Simulation summary

crystal; symmetry; functional; lattice parameter a [Å]; unit-cell parameter c [Å]; crystal density [g/cm^3]; nearest-neighbor distance averaged over all atoms [Å]
Pb2SnSe2Te; P3m1; HSE; 4.407; 10.80; 7.485; 3.075